First-principles data

Q: What does PBEsol give for a (001) slab of monoclinic CoAl₅ intermetallic (P2/m) (film thickness 6.5 Å)?
A: The mean distance to the nearest neighbour is 2.603 Å, the distance between the film's outermost nuclei is 4.623 Å and the shortest distance between two atoms is 2.531 Å.